Compound; Case; Functional; Remark; Result
amorphous SiO2 with an OH coverage of 4.1 nm⁻²; etch step (*O)2Si(OH)2 + HF(g) → (*O)SiF(OH)2 + *OH (HF breaking the Si-O back bond), initial d(Si–O) = 1.60, 1.63, 1.64, 1.64 Å at one Si site, 1.45 nm² supercell; transition-state theory on r2SCAN+rVV10; "this method missed its lab check on barriers; one patch of a glass that a learned potential made; one site of one small amorphous model; the surface is metastable, as it has a lower form"; "lg(k/s⁻¹) at 25 °C, reactant already adsorbed -6.1; lg(k/s⁻¹) at 250 °C, reactant already adsorbed 1.9; lg(k/s⁻¹) at 600 °C, reactant already adsorbed 6.1"
β-Si3N4(0001) surface with 6.0 NH2/nm² and 6.0 NH/nm²; reaction N-H* + Sb(OEt)3 → N-Sb(OEt)2* + EtOH (first ligand exchange), cell cross-section 1.50 nm² parallel to the surface; transition-state theory on r2SCAN+rVV10; this method missed its lab check on barriers; "common logarithm of the rate constant in s⁻¹ for the adsorbed reactant to cross the barrier at 100 °C 2.7; common logarithm of the rate constant in s⁻¹ for the adsorbed reactant to cross the barrier at 200 °C 4.8; common logarithm of the rate constant in s⁻¹ for the adsorbed reactant to cross the barrier at 300 °C 6.1; common logarithm of the rate constant in s⁻¹ for the adsorbed reactant to cross the barrier at 400 °C 7.1"
dimerized Ge(100)-(2×1), θ(H) = 1 ML, one H on every dimer atom; reaction Ge-H* + ZnEt2 → Ge-Et* + ZnHEt (ligand's swap with surface hydrogen), cell cross-section 1.28 nm² parallel to the surface; transition-state theory on HSE06-D3(BJ)//r2SCAN+rVV10; not checked against measurements; "common logarithm of the rate constant in s⁻¹ for the adsorbed reactant to cross the barrier at 100 °C -7.5; common logarithm of the rate constant in s⁻¹ for the adsorbed reactant to cross the barrier at 200 °C -3.4; common logarithm of the rate constant in s⁻¹ for the adsorbed reactant to cross the barrier at 300 °C -0.7; common logarithm of the rate constant in s⁻¹ for the adsorbed reactant to cross the barrier at 400 °C 1.2"